Computed values

HfO6Sr2Ti (space group Fm-3m)
functional: MACE-MPA-0 (machine-learned potential)
remark: doubtful: the cell and its end members may not have kept one structure
energy of mixing from SrTiO3 and SrHfO3 in the Pm-3m structure: 5.053 meV/atom